Calculated properties

Crystal; Space group; Theory; Bulk modulus [GPa]
Zr26FeP27; Fm-3m; DFT-PBEsol; 144
OsPdSb6; No. 12; DFT-r2SCAN; 95